Compound  Space group  Method  m_e* [m0]
Mg₂CdO₂(SO₄)  P1̄  r2SCAN meta-GGA  0.49
Na2GaAlO4  I-4  r2SCAN meta-GGA  0.41
PbHg₂F₈  I4̄2m  r2SCAN meta-GGA  0.29
Rb₂Nb₃O₅Cl₇  C2/c  r2SCAN meta-GGA  16.00
RbNa₂CuS₂  I4/mmm  r2SCAN+rVV10  0.40
PbTcO₄F  C2/m  r2SCAN+rVV10  2.20
NiGeIrO6  P-31c  r2SCAN+U  2.00
Ba2MnTiO6  R-3m  r2SCAN+U  14.00
C₁₆H₁₂Br₂F₂S₂  P1̄  r2SCAN+rVV10  1.40
Cs₂MgHF₃  Immm  r2SCAN meta-GGA  0.70
K₂MnP₂S₆  P2₁/c  r2SCAN+rVV10  7.10
C₂₀H₂₈Cd₃N₂O₂₀  P1̄  r2SCAN+rVV10  6.30
AgAl2O(BO3)2  C2  r2SCAN meta-GGA  7.10
CuFe₃(PO₄)₄  Pm  r2SCAN+U  3.90
GeO₂ (germania)  P6₃22  r2SCAN meta-GGA  0.47
K₄LaNp₃S₈  R3̄m  r2SCAN+rVV10  0.54
Ba₅SeS₄  Immm  r2SCAN+rVV10  0.45
cubic scandia  Ia3̄  r2SCAN meta-GGA  1.20
HoO(NO₃)  Pcca  r2SCAN+rVV10  12.00
CsBaCrCl₆  P312  r2SCAN+U+rVV10  16.00
Fr₂NaBiI₆  Fm3̄m  r2SCAN+rVV10  0.35
BaBiAuTe3  P21/m  r2SCAN+rVV10  0.30
AgAlS₂ (silver aluminium sulfide)  R3̄m  r2SCAN meta-GGA  0.41
KBaPS4  Pnma  r2SCAN+rVV10  0.81
SrLa₃Mn₃CrO₁₂  R3  r2SCAN+U  1.10
BaCdSbH  P4/nmm  r2SCAN+rVV10  0.19
FrCmTe₂  R3̄m  r2SCAN+rVV10  0.53
spurrite (Ca₅Si₂O₈(CO₃))  -  r2SCAN meta-GGA  0.72
Cu₂PuO₂(PO₄)₂  C2/m  r2SCAN meta-GGA  8.20
CrVAsO₆  P4₂nm  r2SCAN+U  3.80
Sr₄GeAs₄  P4₂/nmc  r2SCAN+rVV10  0.60
BaAlOsO6  P312  r2SCAN meta-GGA  9.60